Computed values

When an isolated Na⁰–Zn⁰ atom pair (lowest electronic state found, relative to the separated-atom limit) is calculated with scalar-relativistic PBE0 (remark: not checked against measurements), the interatomic potential at 2.8 Å is -0.022 eV. We ran transition-state theory on PBEsol with r2SCAN+rVV10's prefactor on a single silicon adatom on a bare GaN(10-10) surface (remark: the same calculation in r2SCAN+rVV10 missed its lab check on barriers; the adatom is metastable, as it's lower once it enters or rearranges the surface; the prefactor is assumed, and may be tenfold off) and found that its site-to-site jump frequency per path along the easiest direction at 25 °C is 3.7e+07 s⁻¹, its site-to-site jump frequency per path along the easiest direction at 100 °C is 3.6e+08 s⁻¹, its site-to-site jump frequency per path along the easiest direction at 250 °C is 4.9e+09 s⁻¹ and its site-to-site jump frequency per path along the easiest direction at 400 °C is 2.1e+10 s⁻¹. We ran HSE06 on r2SCAN geometries on an O atom (bonded to 3 In; 3.49 Å from the defect) at an O vacancy (charge +2; the missing O was bonded to 2 In, 1 Ga and 1 Zn; nearest metals Zn at 2.5 Å, In at 2.8 Å, Ga at 2.8 Å, In at 3.3 Å and In at 3.5 Å) in amorphous phase of In-Ga-Zn-O with 3:2:1 cation stoichiometry (remark: such values missed their lab check; a learned potential made the glass; includes a lasting rearrangement of the glass) and found that its ¹⁷O QCC (C_Q) is 6.53 MHz. When Os_{Ga} in IGZO (P2/m) (Ga and Zn ordered in rows, charge +2, spin 1/2, about Cs symmetry, nucleus: In with 6 O at 2.13 to 2.26 Å, 3.68 Å from the atom with the most spin, mean of 2 alike) is calculated with DD-PBE0 on HSE06 geometries (remark: the isotropic part lacks core polarization), the ¹¹⁵In isotropic hyperfine constant is 17.0 MHz and the anisotropic ¹¹⁵In hyperfine interaction constant b (A∥ = a + 2b) is 2.79 MHz. When CF2 adsorbed on Si(100)-(2×1), with one NH2 and one H on each dimer, and every NH2 on the same side of the row (coverage 0.85 per nm², intact) is calculated with r2SCAN+rVV10 (remark: at best metastable, as a reacted form is lower in r2SCAN+rVV10; some Bader basins are ill defined), the net Bader charge of the adsorbate is -0.34 e. We ran rev-vdW-DF2 on atomic iridium on the Si-terminated (011) face of IrSi (axes b < a < c) (slab cell with a surface area of 1.57 nm²) and found that its surface work function at 0.6 adsorbates/nm² is 4.91 eV, its average Bader charge per adsorbate at a coverage of 0.6 nm⁻² is -0.90 e, its surface work function at 17.8 adsorbates/nm² is 5.57 eV, its average Bader charge per adsorbate at a coverage of 17.8 nm⁻² is -0.23 e, its surface work function at 19.1 adsorbates/nm² is 5.57 eV and its average Bader charge per adsorbate at a coverage of 19.1 nm⁻² is -0.24 e. We ran r2SCAN+rVV10 on a free-standing (001) slab of polar orthorhombic (Pca21) ZrO2 with 6 cation layers (polar axis along c, uptake of 1 NH3 per face per 27 Å² cell, face polarity as cut) (remark: not checked against measurements; the film left that phase as it relaxed, and what it became depends on the search; rough, as the bare film leaves this phase) and found that its adsorption energy per NH3 relative to the bare film (negative if favorable) is -1.397 eV. We ran r2SCAN on boron at the Σ13 (510)[001] symmetric tilt boundary of body-centered cubic Mo (Mo substitutional site, 1.3 Å off the boundary plane, 1 solute/0.76 nm²) (remark: this method missed its lab check) and found that its segregation energy from interstitial solution in bulk molybdenum (negative when the solute is bound) is -2.11 eV. When Si_{Al} in w-aluminum nitride (defect charge of +1) is calculated with PBEsol, the minimum principal value of the onsite force-constant tensor Φ_ii of the silicon atom is 28.8 eV/Å², the on-site IFC of Si (intermediate axis) is 30.6 eV/Å² and the largest eigenvalue of the on-site force-constant matrix of Si is 30.6 eV/Å². We ran rev-vdW-DF2 on the decomposition of adsorbed Mo(NH)(OH) to adsorbed Mo(NH) and OH over the Mo/N-terminated (001) surface of β-Mo2N (remark: this method puts whole depositions too far uphill; the program warned about an electronic state) and found that its reaction energy with each species adsorbed separately is 1.35 eV. We ran r2SCAN+rVV10 on Cl2 on the chlorinated monoclinic HfO2 (-111) surface (Cl: 2.3 terminal, 6.9 bridging per nm²) (adsorbed as the whole molecule, 0.76 per square nanometre) and found that its minimum nonbonded Cl(ads)···Cl(surf) distance is 2.94 Å and its largest-magnitude change in Cl-Cl bond length on adsorption (signed) is 0.025 Å. We ran rev-vdW-DF2 on MoOCl4 adsorbed on bare RuO2(110) (coverage 0.85 per nm², intact) (remark: at best metastable, as a reacted form is lower in r2SCAN+rVV10) and found that its d_min(O_ads-Ru_surf) is 2.02 Å. We ran harmonic transition-state theory on optB88-vdW//rev-vdW-DF2 on the reaction AlH3* → AlH2* + H* on Al/Sc-terminated Al3Sc(111) (remark: the same calculation in rev-vdW-DF2 missed its lab check on barriers) and found that its log10(k_f/s⁻¹) at 200 °C is 12.9, its log10(k_f/s⁻¹) at 300 °C is 12.9, its log10(k_f/s⁻¹) at 400 °C is 12.9, its log10(k_rev/s⁻¹) at 300 °C, per site at unit coverages is 9.8 and its log10 of the reactive sticking probability at 300 °C is 0.0. We ran ωB97M-V//ωB97X-D3(BJ) on gaseous CH2FCH2F (name: 1,2-difluoroethane) and found that its change in cation energy upon geometry optimization from the neutral structure is -1.01 eV. We ran transition-state theory on rev-vdW-DF2//r2SCAN+rVV10 on the reaction O-SiHCl2* + H → O-SiHCl* + HCl (ligand's removal by a hydrogen atom; following O-H* + SiHCl3 → O-SiHCl2* + HCl; the grafted Si is bonded to one O of the surface) on (101) face of α-cristobalite (SiO2) bearing 4.9 single silanols (≡Si–OH) per square nanometre (A_cell = 1.63 nm²) (remark: not checked against measurements) and found that its log_10 r for barrier crossing from the gas phase (r in s⁻¹ per unoccupied site, p = 1 Torr, T = 100 °C) is 0.0, its log_10 r for barrier crossing from the gas phase (r in s⁻¹ per unoccupied site, p = 1 Torr, T = 200 °C) is 1.2, its log_10 r for barrier crossing from the gas phase (r in s⁻¹ per unoccupied site, p = 1 Torr, T = 300 °C) is 2.0 and its log_10 r for barrier crossing from the gas phase (r in s⁻¹ per unoccupied site, p = 1 Torr, T = 400 °C) is 2.5. We ran r2SCAN+rVV10 on the polar Pca2₁ phase of Hf0.5Zr0.5O2 with 12.5 cat.% Y and 12.5 cat.% Ta (unstressed, one Hf12Zr12Y4Ta4O64 special quasi-random structure, single-domain, long axis labelled 1, positive 3 along the polarization relative to the fluorite parent phase) (remark: not checked against measurements) and found that its piezoelectric coefficient e33 is -1.69 C/m2, its piezoelectric coefficient e31 is -1.91 C/m2, its piezoelectric coefficient e32 is -1.71 C/m2, its piezoelectric coefficient e15 is -0.28 C/m2 and its piezoelectric coefficient e24 is 0.72 C/m2.